In the lab, CuMg0.5Mn1.5O4 (alloy, spinel, Fd-3m) shows a saturation moment per atom of 0.399 μB (4.2 K, treated at 900 C in O2, furnace cooled). Cu₂MgMn₃O₈ (#166) was studied in r2SCAN+rVV10, where its maximum magnetic moment on an individual atom equals 2.66 μB, its magnetic polarization J equals 0.75 T and its energy by which FM order is favored over the best competing order equals 5 meV per magnetic atom.
ordered CrTa₀.₅Nb₀.₅O₄ (#3) was studied in r2SCAN, where its maximum magnetic moment on an individual atom equals 2.39 μB, its magnetic polarization J equals 0.00 T and its energy by which FM order is favored over the best competing order equals -11 meV per magnetic atom.
VH₂P₃O₁₀ (#14) was studied in r2SCAN+U (remark: the magnetic order is undecided), where its maximum magnetic moment on an individual atom equals 1.54 μB and its magnetic polarization J equals 0.12 T.
Within PBE, LiFe₃As₂ (#99) is found to have a maximum magnetic moment on an individual atom of 2.61 μB, a magnetic polarization J of 0.00 T, an abs((N_↑ − N_↓)/(N_↑ + N_↓)) at E_F of 0.0 % and an energy by which FM order is favored over the best competing order of -22 meV per magnetic atom.
Cr5F12 (C222) was studied in r2SCAN+U, where its maximum magnetic moment on an individual atom equals 3.10 μB, its magnetic polarization J equals 0.10 T and its energy by which FM order is favored over the best competing order equals -84 meV per magnetic atom.
Within r2SCAN+rVV10, MnNi₂P₂ (#139) is found to have a maximum magnetic moment on an individual atom of 4.19 μB, a magnetic polarization J of 0.00 T, an abs((N_↑ − N_↓)/(N_↑ + N_↓)) at E_F of 0.0 % and an energy by which FM order is favored over the best competing order of -8 meV per magnetic atom.
In experiments on LuCrO3 (Pnma), the ordered moment is 2.51 μB (for Cr, 4.2 K). LuCrO3 (Pnma) was studied in r2SCAN, where its maximum magnetic moment on an individual atom equals 2.34 μB, its magnetic polarization J equals 0.00 T and its energy by which FM order is favored over the best competing order equals -26 meV per magnetic atom.
KLiCoO₂ (#14) was studied in r2SCAN, where its maximum magnetic moment on an individual atom equals 2.25 μB, its magnetic polarization J equals 0.00 T and its energy by which FM order is favored over the best competing order equals -51 meV per magnetic atom.
AgCrP2Se6 (P-31c) was studied in r2SCAN+rVV10 (remark: the magnetic order is undecided), where its maximum magnetic moment on an individual atom equals 2.93 μB, its magnetic polarization J equals 0.15 T and its energy by which FM order is favored over the best competing order equals 0.0 meV per magnetic atom.
tetragonal CrB (I41/amd) was studied in r2SCAN, where its maximum magnetic moment on an individual atom equals 0.45 μB, its magnetic polarization J equals 0.00 T, its abs((N_↑ − N_↓)/(N_↑ + N_↓)) at E_F equals 0.0 % and its energy by which FM order is favored over the best competing order equals -2 meV per magnetic atom.
Within r2SCAN, TiCrAl (#74) is found to have a maximum magnetic moment on an individual atom of 2.91 μB, a magnetic polarization J of 0.34 T, an abs((N_↑ − N_↓)/(N_↑ + N_↓)) at E_F of 38 % and an energy by which FM order is favored over the best competing order of -166 meV per magnetic atom.
KLaTcO4 (C2/m) was studied in r2SCAN, where its maximum magnetic moment on an individual atom equals 1.46 μB and its magnetic polarization J equals 0.00 T.
Within r2SCAN+U, Cs₂CrI₃Br (#31) (remark: the magnetic order is undecided) is found to have a maximum magnetic moment on an individual atom of 3.59 μB, a magnetic polarization J of 0.00 T and an energy by which FM order is favored over the best competing order of 0.0 meV per magnetic atom.
Within r2SCAN+U, CoThI₆ (#163) (remark: the magnetic order is undecided) is found to have a maximum magnetic moment on an individual atom of 2.66 μB, a magnetic polarization J of 0.00 T and an energy by which FM order is favored over the best competing order of 0.0 meV per magnetic atom.
iron(IV) fluoride (#109) was studied in HSE06, where its maximum magnetic moment on an individual atom equals 3.13 μB, its magnetic polarization J equals 0.00 T and its energy by which FM order is favored over the best competing order equals -9 meV per magnetic atom.
Mn₃Co₃Ga₂C (#131) was studied in r2SCAN, where its maximum magnetic moment on an individual atom equals 2.91 μB, its magnetic polarization J equals 1.41 T, its abs((N_↑ − N_↓)/(N_↑ + N_↓)) at E_F equals 19 % and its energy by which FM order is favored over the best competing order equals 25 meV per magnetic atom.
Within r2SCAN+U, Rb₂Mn₂HF₅ (#8) is found to have a maximum magnetic moment on an individual atom of 4.22 μB, a magnetic polarization J of 0.00 T and an energy by which FM order is favored over the best competing order of -27 meV per magnetic atom.
Mn₃Ni (#225) was studied in r2SCAN, where its maximum magnetic moment on an individual atom equals 3.71 μB, its magnetic polarization J equals 1.03 T, its abs((N_↑ − N_↓)/(N_↑ + N_↓)) at E_F equals 10 % and its energy by which FM order is favored over the best competing order equals -119 meV per magnetic atom.
Within r2SCAN+rVV10, Sr₂CuO₂Br₂ (#139) is found to have a maximum magnetic moment on an individual atom of 0.50 μB, a magnetic polarization J of 0.00 T and an energy by which FM order is favored over the best competing order of -79 meV per magnetic atom.
Within r2SCAN+U, Ca₅Fe₃O₁₂ (#2) (remark: the magnetic order is undecided) is found to have a maximum magnetic moment on an individual atom of 3.27 μB, a magnetic polarization J of 0.61 T, an abs((N_↑ − N_↓)/(N_↑ + N_↓)) at E_F of 29 % and an energy by which FM order is favored over the best competing order of 1 meV per magnetic atom.
Within PBE, Zr₂CrPd₃ (#164) is found to have a maximum magnetic moment on an individual atom of 3.25 μB, a magnetic polarization J of 0.38 T, an abs((N_↑ − N_↓)/(N_↑ + N_↓)) at E_F of 16 % and an energy by which FM order is favored over the best competing order of 19 meV per magnetic atom.
Within r2SCAN+U, La2NiCoO6 (P21/c) is found to have a maximum magnetic moment on an individual atom of 1.54 μB, a magnetic polarization J of 0.30 T and an energy by which FM order is favored over the best competing order of 48 meV per magnetic atom.
Within PBE, Gd4P2Se3 (Immm) is found to have a maximum magnetic moment on an individual atom of 6.91 μB, a magnetic polarization J of 0.00 T and an energy by which FM order is favored over the best competing order of -5 meV per magnetic atom.
Within r2SCAN+U+rVV10, TlVI4 (I41/a) (remark: the magnetic order is undecided) is found to have a maximum magnetic moment on an individual atom of 1.93 μB, a magnetic polarization J of 0.00 T and an energy by which FM order is favored over the best competing order of 0.0 meV per magnetic atom.
MgMn₂Cl₆ (#12) was studied in r2SCAN+rVV10, where its maximum magnetic moment on an individual atom equals 4.44 μB, its magnetic polarization J equals 0.00 T and its energy by which FM order is favored over the best competing order equals -4 meV per magnetic atom.
Within r2SCAN, GdCu₆O₈I (#225) is found to have a maximum magnetic moment on an individual atom of 6.84 μB, a magnetic polarization J of 0.18 T, an abs((N_↑ − N_↓)/(N_↑ + N_↓)) at E_F of 94 % and an energy by which FM order is favored over the best competing order of -20 meV per magnetic atom.
La₂CoVO₆ (#2) was studied in r2SCAN+U, where its maximum magnetic moment on an individual atom equals 2.59 μB, its magnetic polarization J equals 0.10 T and its energy by which FM order is favored over the best competing order equals -1 meV per magnetic atom.
Sr₂Ca₂NiO₅ (#12) was studied in r2SCAN+U, where its maximum magnetic moment on an individual atom equals 1.72 μB, its magnetic polarization J equals 0.17 T and its energy by which FM order is favored over the best competing order equals 0.0 meV per magnetic atom.
Within r2SCAN+rVV10, LiMnP (#129) is found to have a maximum magnetic moment on an individual atom of 3.72 μB, a magnetic polarization J of 0.00 T, an abs((N_↑ − N_↓)/(N_↑ + N_↓)) at E_F of 0.0 % and an energy by which FM order is favored over the best competing order of -346 meV per magnetic atom.
When GdAlO3 (Pnma) is measured, the ordered moment is 6.1 μB (for Gd, below 0.83 of the Néel temperature, neutron diffraction). gadolinium orthoaluminate perovskite (#62) was studied in r2SCAN+rVV10, where its maximum magnetic moment on an individual atom equals 6.86 μB, its magnetic polarization J equals 0.00 T and its energy by which FM order is favored over the best competing order equals -2 meV per magnetic atom.
Cr2(CN2)3 (C2/m) was studied in r2SCAN, where its maximum magnetic moment on an individual atom equals 2.47 μB, its magnetic polarization J equals 0.00 T and its energy by which FM order is favored over the best competing order equals -11 meV per magnetic atom.
Within r2SCAN, Gd₂MgGe₂ (#127) is found to have a maximum magnetic moment on an individual atom of 7.15 μB, a magnetic polarization J of 0.00 T, an abs((N_↑ − N_↓)/(N_↑ + N_↓)) at E_F of 0.0 % and an energy by which FM order is favored over the best competing order of -25 meV per magnetic atom.